Simulation summary

r²SCAN gives a neutral iodine monovacancy (V_I) (1-fold site) in H2I2O3Pb3 (P-1) (40-atom supercell, referenced to the pure elements) a defect formation enthalpy ΔH_f of 2.88 eV.

LDA predicts that a neutral indium monovacancy (V_In) in BrInO4Sb2 (P4/mmm) (32-atom supercell, referenced to the pure elements) (remark: doubtful: it includes the strain energy of another functional's geometry) has a defect formation enthalpy ΔH_f of 7.60 eV.

r²SCAN gives a neutral platinum monovacancy (V_Pt) in CdLu4Pt (F-43m) (24-atom supercell, referenced to the pure elements) a defect formation enthalpy ΔH_f of 3.59 eV.

PBEsol gives a neutral tungsten monovacancy (V_W) (next to 6 C) in CNTaW (P-6m2) (32-atom supercell, referenced to the pure elements) a defect formation enthalpy ΔH_f of 6.71 eV.

r²SCAN predicts that a neutral iron monovacancy (V_Fe) in Fe2O5Zr (Cmcm) (48-atom supercell, referenced to the pure elements) (remark: doubtful) has a defect formation enthalpy ΔH_f of 5.35 eV.

r²SCAN+SOC gives a neutral niobium monovacancy (V_Nb) in NbTiZn4 (F-43m) (24-atom supercell, referenced to the pure elements) a defect formation enthalpy ΔH_f of 1.74 eV.

SevenNet-l3i5 (machine-learned potential) predicts that neutral interstitial carbon (C_i) in HfZn8 (I4/mmm) (27-site supercell, μ_Hf at the Hf-rich limit) has a defect formation enthalpy ΔH_f of 1.49 eV.

HSE06+D3(BJ) predicts that a neutral S interstitial in NbW3S7Se (Cm) (24-atom cell, from the pure elements) (remark: doubtful: it includes the strain energy of another functional's geometry) has a defect formation enthalpy ΔH_f of 1.96 eV.

HSE06 predicts that a neutral palladium monovacancy (V_Pd) (site 1 of 3) in MgPd4Sb3Sr2 (P-4m2) (30-atom supercell, referenced to the pure elements) (remark: doubtful: it includes the strain energy of another functional's geometry) has a defect formation enthalpy ΔH_f of 1.59 eV.

MACE-MPA-0 (machine-learned potential) gives a neutral Fe vacancy (next to 8 Fe, 2 Ge and 2 Si) in Fe6GeSi (P4/mmm) (32-atom cell, from the pure elements) a defect formation enthalpy ΔH_f of 1.22 eV.

optB88-vdW gives a neutral Tl vacancy in KTlAu2Te2 (P-3m1) (24-atom cell, from the pure elements) (remark: doubtful: it includes the strain energy of another functional's geometry) a defect formation enthalpy ΔH_f of 1.13 eV.

r²SCAN predicts that a neutral copper monovacancy (V_Cu) in CCuNb2 MAX phase (32-atom supercell, referenced to the pure elements) has a defect formation enthalpy ΔH_f of 1.19 eV.

PBEsol predicts that a neutral nitrogen monovacancy (V_N) (site 1 of 2) in C4CuK3N4 (R3c) (24-atom supercell, referenced to the pure elements) has a defect formation enthalpy ΔH_f of 5.85 eV.

MACE-MPA-0+D3(BJ) (machine-learned potential) predicts that a neutral phosphorus monovacancy (V_P) (8-fold site) in Ba2MgP2 (Cmc21) (30-atom supercell, referenced to the pure elements) has a defect formation enthalpy ΔH_f of 2.86 eV.

r²SCAN+rVV10 predicts that a neutral N vacancy (next to 6 Ta) in Ta2WCN2 (P3m1) (24-atom cell, from the pure elements) has a defect formation enthalpy ΔH_f of 5.19 eV.

PET-MAD-S 1.6 (machine-learned potential) gives a neutral Po vacancy in Rb2ZnPo2 (Ibam) (30-atom cell, from the pure elements) a defect formation enthalpy ΔH_f of 2.58 eV.

OFR2 predicts that a neutral Ga-on-P antisite (next to 4 Ga) in InGa2Al3P6 (P3m1) (48-atom cell, from the pure elements) (remark: doubtful: it includes the strain energy of another functional's geometry) has a defect formation enthalpy ΔH_f of 2.21 eV.

PET-OMAD-S (machine-learned potential) predicts that a neutral Mg interstitial in MgYSn2 (I-42m) (32-atom cell, from the pure elements) has a defect formation enthalpy ΔH_f of 1.01 eV.

r²SCAN gives a neutral gallium monovacancy (V_Ga) (site 4 of 4) in AlGa4In3Sb8 (Cm) (48-atom supercell, referenced to the pure elements) a defect formation enthalpy ΔH_f of 2.58 eV.

PET-OMAD-S (machine-learned potential) gives a neutral Cu vacancy (site 2 of 5) in NiCu15 (P-6m2) (48-atom cell, Cu-rich) a defect formation enthalpy ΔH_f of 1.20 eV.

PBEsol predicts that a neutral oxygen monovacancy (V_O) in B2MnO6Sr (R-3) (40-atom supercell, referenced to the pure elements) has a defect formation enthalpy ΔH_f of 3.23 eV.

r²SCAN gives a neutral bismuth antisite on the tin site (Bi_Sn) in BiN2Sc4Sn (P-6m2) (32-atom supercell, referenced to the pure elements) a defect formation enthalpy ΔH_f of 0.42 eV.

PET-OMat-S (machine-learned potential) predicts that a neutral manganese antisite on the nitrogen site (Mn_N) in Mn6N (C2/m) (28-site supercell, μ_Mn at the Mn-rich limit) has a defect formation enthalpy ΔH_f of 2.34 eV.

PET-OMat-S (machine-learned potential) gives a neutral C vacancy in Si3CSn2 (Cm) (36-atom cell, from the pure elements) a defect formation enthalpy ΔH_f of 0.17 eV.

PET-OMAD-S (machine-learned potential) predicts that a neutral Hg vacancy (site 1 of 2) in CdHg4ZnS6 (Cm) (36-atom cell, from the pure elements) has a defect formation enthalpy ΔH_f of 2.56 eV.

LAK gives a neutral Ta-on-Mo antisite in Ta2MoN3 (P-62m) (36-atom cell, from the pure elements) (remark: doubtful: it includes the strain energy of another functional's geometry) a defect formation enthalpy ΔH_f of -2.21 eV.

HSE06 gives a neutral indium antisite on the titanium site (In_Ti) in InPd6Ti (P4/mmm) (32-atom supercell, referenced to the pure elements) (remark: doubtful: it includes the strain energy of another functional's geometry) a defect formation enthalpy ΔH_f of 1.05 eV.

SevenNet-l3i5+D3(BJ) (machine-learned potential) predicts that a neutral oxygen monovacancy (V_O) (site 2 of 2) in As2OS2 (P1) (30-atom supercell, referenced to the pure elements) has a defect formation enthalpy ΔH_f of 2.71 eV.

r²SCAN gives a neutral iridium monovacancy (V_Ir) (site 1 of 2) in IrO6Sc3 (R-3) (40-atom supercell, referenced to the pure elements) (remark: doubtful: two programs disagree under PBEsol) a defect formation enthalpy ΔH_f of 1.99 eV.

r²SCAN predicts that a neutral silver monovacancy (V_Ag) in AgIn4Mg5 (P4/mmm) (40-atom supercell, referenced to the pure elements) has a defect formation enthalpy ΔH_f of 0.64 eV.

HSE06+D3(BJ) predicts that a neutral In interstitial in InBi4Se7 (P-3m1) (36-atom cell, from the pure elements) (remark: doubtful: it includes the strain energy of another functional's geometry) has a defect formation enthalpy ΔH_f of 0.25 eV.

SevenNet-l3i5 (machine-learned potential) gives a neutral zinc monovacancy (V_Zn) in Pt4Sr3Zn4 (I-42m) (33-atom supercell, referenced to the pure elements) a defect formation enthalpy ΔH_f of 1.08 eV.